Rb2SeBr6 in Fm-3m, No. 225, in the unit cell of K2SeBr6 | r2SCAN | bulk modulus K 18 GPa
InC in Fm-3m, No. 225, in the unit cell of InN | PBEsol | bulk modulus K 202 GPa
ZrP (zirconium monophosphide) in Fm-3m, No. 225 | PBE | bulk modulus K 140 GPa
Te2MoO9 in Cmmm, No. 65 | PET-OMat-S (machine-learned potential) | bulk modulus K 138 GPa
Co (cobalt) in Fm-3m, No. 225 | PBE | bulk modulus K 211 GPa [experimental value: bulk modulus = 187 GPa (fcc)]
PdCoSi2 in P21/m, No. 11 | MACE-MPA-0 (machine-learned potential) | bulk modulus K 164 GPa
Mg2GeSiO6 in Cc, No. 9 | SevenNet-l3i5 (machine-learned potential) | bulk modulus K 96 GPa
HfTaTi2O8 in Cmmm, No. 65 | SevenNet-l3i5 (machine-learned potential) | bulk modulus K 203 GPa
ScAlO3 (scandium aluminate) in R32, No. 155 | SevenNet-l3i5+D3(BJ) (machine-learned potential) | bulk modulus K 204 GPa [experimental value: ScAlO3 (orthorhombic perovskite, Pnma): bulk modulus = 232 GPa (298 K)]
Sr6N2BiAs in Fm-3m, No. 225, in the unit cell of Sr6N2BiSb | r2SCAN | bulk modulus K 44 GPa
Sn in Pm-3m | r2SCAN+rVV10 | bulk modulus K 57 GPa [experimental value: Sn (I41/amd): bulk modulus = 55 GPa (298 K)]
zinc-blende InSb in F-43m | PW91 | bulk modulus K 38 GPa [experimental value: bulk modulus = 47.4 GPa (zincblende)]
Ca3VO4 in Pm-3m | r2SCAN | bulk modulus K 130 GPa
YSc2N3 in Immm, No. 71 | SevenNet-l3i5 (machine-learned potential) | bulk modulus K 180 GPa
ZrTaN2 in P-3m1, No. 164 | PBE | bulk modulus K 266 GPa
SrH4As2O8 in P-1, No. 2 | SevenNet-0 (machine-learned potential) | bulk modulus K 36 GPa
NbW2Ta in P4mm | PET-OMat-S (machine-learned potential) | bulk modulus K 228 GPa
MnFe2Pd4Co5 in Pmm2, No. 25 | SevenNet-l3i5 (machine-learned potential) | bulk modulus K 179 GPa
CoCu in Pm-3m, No. 221 | SevenNet-0 (machine-learned potential) | bulk modulus K 186 GPa
CoPtNi2 in Pmmm, No. 47 | EAM (force field) | bulk modulus K 196 GPa
Laves phase CsBi2 in Fd-3m | r2SCAN | bulk modulus K 30 GPa
ZrO2 (zirconium dioxide) in P42/nmc, No. 137 | PBE | bulk modulus K 168 GPa [experimental value: ZrO2 (ZrO2 type, 7-coordinated, P21/c): bulk modulus = 210 GPa]
Lu2ScZn9 in P-3m1, No. 164 | RPBE | bulk modulus K 75 GPa
WGeSi2O8 in Pm, No. 6 | PET-OMAD-S (machine-learned potential) | bulk modulus K 261 GPa